| crystal | system | method | remark | result |
|---|---|---|---|---|
| gas-phase ligand exchange Rh(hfac)(CO)2 + Al(CH3)3 → Rh(CH3)(CO)2 + Al(hfac)(CH3)2 | hfac: hexafluoroacetylacetonate | PW6B95-D3(BJ)//ωB97X-D3(BJ) | not checked against measurements; one step's saddle wasn't found in DFT | enthalpy of the singlet transition state for step 1 of 2 relative to the separated reactants at 298 K -14.2 kJ/mol |
| CH2CHCH2(ads) → CH2CHCH(ads) + H(ads) on Si-terminated IrSi(011) (axes b < a < c) | - | RPBE//rev-vdW-DF2 | - | forward barrier E_a,fwd, referenced to the adsorbed reactant 1.26 eV |